Nb$_3$Al (space group Pm$\bar{3}$n, cubic), freestanding 0.2 nm (100) film, 1 atomic layer, both faces Al/Nb-terminated, in a competing spin state with moments of up to 0.97 μB that sum to 0.97 μB by r2SCAN (remark: magnetic here, unlike the bulk, perhaps spuriously; functionals differ widely on its moments) → energy per 3-atom cell above the magnetic state with local moments of up to 0.96 μB totaling 0.96 μB 0.00 eV